First-principles data

formula & system & theory & remark & result \\
\hline
the aqueous equilibrium [Ru(C2H8N2)2(H2O)2]³⁺ + C2H8N2 ⇌ [Ru(C2H8N2)3]³⁺ + 2 H2O & ligand, in any protonation state: ethylenediamine & LC-ωPBE-D3(BJ)/SMD//B3LYP-D4 with no outer waters & the same calculation in ωB97M-V/SMD missed its lab check; the method's mean absolute error on like measurements is 10.4 log units & log10 of the binding constant at 25 °C 22.6 \\
formation of [Ce(C2O4)3(H2O)2]³⁻ and 2 H2O from [Ce(C2O4)2(H2O)4]⁻ and C2O4²⁻ in water & ligand, in any protonation state: oxalate & r2SCAN-D4/SMD//B3LYP-D4 with no outer waters & the same calculation in ωB97M-V/SMD missed its lab check; the method's mean absolute error on like measurements is 10.1 log units; Ce's f orbital was held fixed, which can move it by several kJ/mol & log10 of the binding constant at 25 °C 7.9 \\
the aqueous equilibrium [Mo(H2O)6]³⁺ + C4H4O6²⁻ ⇌ [Mo(C4H4O6)(H2O)3]⁺ + 3 H2O & ligand, in any protonation state: L-tartrate & ωB97M-V/SMD//B3LYP-D4 with 12 explicit outer waters & this method missed its lab check; the method's mean absolute error on like measurements is 2.5 log units & log10 of the binding constant at 25 °C 7.6; standard Gibbs energy of reaction at 25 °C -43.3 kJ/mol \\
binding of C2H7NO to [Ir(H2O)6]³⁺ in water to give [Ir(C2H7NO)(H2O)4]³⁺ and 2 H2O & ligand, in any protonation state: ethanolamine & LC-ωPBE-D3(BJ)/SMD//B3LYP-D4 with no outer waters & the same calculation in ωB97M-V/SMD missed its lab check; the method's mean absolute error on like measurements is 10.4 log units & log10 of the binding constant at 25 °C 19.9 \\
aqueous-phase ligand substitution [Ge(H2O)4]²⁺ + C2H3O2⁻ → [Ge(C2H4O2)(OH)(H2O)]⁺ + 2 H2O & ligand, in any protonation state: acetate & DLPNO-CCSD(T)/CBS//B3LYP-D4 plus ωB97M-V/SMD solvation with no outer waters & the same calculation in ωB97M-V/SMD missed its lab check; the method's mean absolute error on like measurements is 9.5 log units & log10 of the binding constant at 25 °C 18.7 \\
[Rh(H2O)6]^3+ + C3H3N2^- <=> [Rh(C3H4N2)(OH)(H2O)4]^2+ + H2O (aqueous) & ligand, in any protonation state: imidazole & LC-ωPBE-D3(BJ)/SMD//B3LYP-D4 with no outer waters & the same calculation in ωB97M-V/SMD missed its lab check; the method's mean absolute error on like measurements is 10.4 log units & log10 of the binding constant at 25 °C 37.2 \\
the aqueous equilibrium [Ga(H2O)6]³⁺ + C5H10NO2S⁻ ⇌ [Ga(C5H10NO2S)(H2O)4]²⁺ + 2 H2O & ligand, in any protonation state: L-methioninate & r2SCAN-D4/SMD//B3LYP-D4 with no outer waters & the same calculation in ωB97M-V/SMD missed its lab check; the method's mean absolute error on like measurements is 10.1 log units & log10 of the binding constant at 25 °C 22.5 \\